Calculated properties

crystal & space group & method & width of the clear window above the lowest plasmon [eV] & width of the hyperbolic range of photon energy [eV] & chroma C* & lightness L* & redness a* & yellowness b* \\
\hline
AgTe3 & Im-3m & r2SCAN+rVV10 & 0.00 & 0.00 & 30 & 94 & -9 & 29 \\
Ba4SnSb & #141 & r2SCAN & 0.35 & 0.00 & 6 & 65 & 3 & -5 \\
CaBi3O6 & #148 & r2SCAN & 0.13 & 1.14 & 2 & 47 & -1 & 2 \\
L21 Co2MnSb & - & r2SCAN & 0.12 & 0.00 & 6 & 75 & -6 & -3 \\
Sr2NbO4 & I4/mmm & r2SCAN & 2.62 & 0.58 & 6 & 31 & -4 & -5 \\
InZr2S4 & #10 & r2SCAN & 0.00 & 0.45 & 11 & 60 & -2 & -11 \\
Cs2Li2As & #164 & r2SCAN & 0.02 & 0.32 & 12 & 44 & 10 & -6 \\
Zr4TiN5 & #166 & r2SCAN & 0.00 & 0.00 & 16 & 95 & -4 & 15 \\
TiOF & P4/mmm & r2SCAN & 1.91 & 0.75 & 27 & 75 & 3 & 27 \\
SmTaN2 & #194 & r2SCAN & 0.00 & 0.00 & 4 & 77 & 0.00 & -4 \\
Rb3Ga2As2 & #71 & r2SCAN & 1.06 & 0.38 & 3 & 60 & 3 & 0.0 \\
La2Bi2O7 & Fd-3m & r2SCAN & 1.41 & 0.00 & 12 & 51 & -12 & 3 \\
NaBa2O & #67 & r2SCAN & 0.68 & 0.00 & 20 & 73 & 6 & 19 \\
YHf2N3 & #164 & r2SCAN & 0.24 & 0.00 & 35 & 94 & -10 & 34 \\
orthorhombic SrNbO3 & - & r2SCAN+rVV10 & 2.74 & 0.00 & 87 & 62 & 49 & 72 \\
PbLa2O2 & #139 & r2SCAN+rVV10 & 0.60 & 1.64 & 30 & 48 & 21 & -22 \\